Computed values

gas-phase addition reaction of WO2Cl2 with CH3OH giving WO(CH3O)(OH)Cl2 by CCSD(T)//ωB97X-D3(BJ) (remark: not checked against measurements; its basis overbinds saddles with such heavy atoms, so the barrier is probably too low) → activation enthalpy at 298 K (from separated reactants, singlet path) 41.7 kJ/mol
vacancy–impurity complex Si_B–V_N in 2D h-BN (free-standing monolayer) by dielectric-dependent range-separated hybrid r²SCAN (remark: a charge is only barely stable) → most stable charge with Fermi level in mid gap 0.00 e, highest stable charge 2 e, lowest stable charge -1 e
gaseous Ti(allyl)Cl3, name: (allyl)trichlorotitanium by ωB97X-D3(BJ) → Hirshfeld charge on the Ti atom 0.40 e, Hirshfeld charge on the allyl ligand 0.09 e, least positive Hirshfeld charge on one Cl atom -0.17 e, most positive Hirshfeld charge on one Cl atom -0.15 e
wurtzite GaN in which Be replaces 18.8% of the cations and 6.25% of the N sites are left vacant for charge compensation, zero stress, one Ga39Be9N45 special quasirandom structure (SQS) by r²SCAN+rVV10 (remark: not checked against measurements) → electromechanical coupling kt² 1.8 %
gas-phase reaction TiH(OMe)3 → TiH(OMe)2 + OMe by CCSD(T)//PBE0-D3(BJ) (remark: not checked against measurements) → bond dissociation enthalpy at 298 K 434.3 kJ/mol
tetragonal (P42/nmc) ZrO2 co-doped with 6.25 at.% La and 6.25 at.% Nb (cation basis), zero stress, one Zr28La2Nb2O64 special quasirandom structure (SQS) by PBEsol (remark: the same calculation in r2SCAN+rVV10 missed its lab check) → energy relative to the polar Pca21 phase 1.9 meV per formula unit
amorphous InGaZnO4, In atom (neighbours O at 2.15, 2.16, 2.25, 2.34 and 2.42 Å; H at 1.79 Å; nearest metal Zn at 3.06 Å; 1.79 Å from the defect) at an O vacancy holding one H (charge -1; as H on metal; the missing O was bonded to 1 In, 1 Ga and 1 Zn; nearest metals In at 1.8 Å, Zn at 1.9 Å, Ga at 2.1 Å, In at 2.7 Å and In at 3.5 Å) by LAK ΔSCF on r²SCAN geometries (remark: not checked against measurements; a learned potential made the glass; it may ionize in a larger cell; metals trap two of the electrons, and in HSE06 such forms are almost never as stable as charge +1; without the cell's charged background, about 0.2 eV higher per unit of positive charge) → core-level In 3d binding-energy shift (relative to its element's mean in the defect-free film) -0.28 eV
an isolated pair of neutral Co and La atoms, lowest electronic state found, spin-unrestricted by scalar-relativistic r²SCAN → net number of unpaired spins (0.8 Å apart) 0.00, net number of unpaired spins (0.9 Å apart) 0.00, net number of unpaired spins (1 Å apart) 0.00, net number of unpaired spins (1.1 Å apart) 0.00, net number of unpaired spins (1.2 Å apart) 0.00, net number of unpaired spins (1.3 Å apart) 0.00